compound	space group	system	functional	result
Hg2HfF8	I-42m	-	r2SCAN	density 7.83 g/cm³; energy above competing phases 17 meV/atom; cohesive energy 4.02 eV/atom
Lu2AuIn	Fm-3m	-	r2SCAN	density 11.84 g/cm³; cohesive energy 4.29 eV/atom; states at Fermi level 0.40 per eV per atom
Ba3Mn4Pb2Bi2	I4/mmm, No. 139	-	r2SCAN	density 7.05 g/cm³; energy above competing phases 114 meV/atom; cohesive energy 3.14 eV/atom; states at Fermi level 0.03 per eV per atom
CaLaF5	I-4m2	-	r2SCAN	density 5.01 g/cm³; energy above competing phases 77 meV/atom; cohesive energy 5.80 eV/atom
LiOH·2H2O	Pm	-	r2SCAN+D4	density 1.40 g/cm³; energy above competing phases 37 meV/atom
TmCoNi3B4	C2	no spin	PBE	density 8.44 g/cm³; states at Fermi level 0.59 per eV per atom
Ba3MgO4	Cmc21, No. 36	-	r2SCAN	density 5.25 g/cm³; energy above competing phases 124 meV/atom; cohesive energy 5.09 eV/atom
Li8Cu3Sb4	P-43m	-	PBE	density 4.83 g/cm³; energy above competing phases 26 meV/atom; cohesive energy 2.72 eV/atom; states at Fermi level 0.18 per eV per atom